Crystal, System, Functional, Remark, "Hf 4f7/2 BE (vs. E_vac of the adsorbate-free surface, one-point calibration to experiment) [eV]"
"fluorinated monoclinic HfO2(001), with 7.6 bridging F per nm²", "surface Hf atom (bonded to 4 O and 2 F, and to O of the adsorbate; 0.9 Å below the adsorbate-free surface's top heavy atom) beside intact adsorbed MoO2Cl2, coverage 0.95 per nm²", r²SCAN ΔSCF on r²SCAN+rVV10 geometries, "its lab check passed, but had no case like this; one of several forms of this termination; the surface is metastable, as it has a lower form; partly dissociated, with a bond stretched by over 18%; its calibration, in a metal, may not carry over; less sure for a transition metal in a compound", 22.65